Calculated properties

crystal; symmetry; functional; result
tetragonal Tl5Te3(0 0 1); #140; r2SCAN+rVV10; ionization potential 4.41 eV
tetragonal AgZnTe2; #122; r²SCAN; bulk modulus 47 GPa
trigonal YIn5(BO3)6; #147; r²SCAN; bulk modulus 169 GPa
BeB2O4; Cc; r²SCAN; "density 3.15 g/cm³; energy above competing phases 21 meV/atom; cohesive energy 6.62 eV/atom"